Calculated properties

Ti$_{3}$MoSi$_{4}$C$_{8}$ (space group No. 160), under 3 GPa by r2SCAN -> ΔV/V -1.452 %